Calculated properties

Q: What does ωB97X-D3(BJ) give for gaseous PhOMe⁺ (doublet, cation of: anisole)?
A: The Hirshfeld spin population on the O atom is 0.21, the Hirshfeld spin population on the C atom that bears no H is 0.17, the lowest Hirshfeld spin population on one CH group is -0.04 and the highest Hirshfeld spin population on one CH group is 0.33.

Task: estimate the r2SCAN+rVV10//rev-vdW-DF2 result for SiCl₄ on (110)-oriented tetragonal MoSi₂ with a mixed Mo/Si terminating layer (remark: the same calculation in rev-vdW-DF2 missed its lab check on binding energies).
Answer: harmonic free energy of adsorption at 10 Pa (200 °C) -0.44 eV, harmonic free energy of adsorption at 10 Pa (300 °C) -0.21 eV and harmonic free energy of adsorption at 10 Pa (400 °C) 0.02 eV